ωB97M-V//r²SCAN+rVV10 gives Si2H6 on the unpassivated (111) face of bixbyite-phase In2O3 (coverage 0.56 × 10¹⁴ cm⁻², molecular state) (remark: not checked against measurements; at best metastable, as a reacted form is lower in r2SCAN+rVV10) an adsorption energy, negative when adsorption is favourable of -0.74 eV.

hybrid DFT (HSE06) predicts that an O vacancy (charge +1; the missing O was bonded to 2 Ga and 1 Zn; nearest metals Ga at 1.8 Å, Zn at 2.2 Å, Ga at 2.9 Å, Zn at 2.9 Å and Ga at 3.2 Å) in amorphous oxide of Ga and Zn in the atomic ratio 1:1 (remark: not checked against measurements; a learned potential made the glass) has an energy with respect to the mean of the two adjacent charge states (positive means this state is never stable) of 1.72 eV.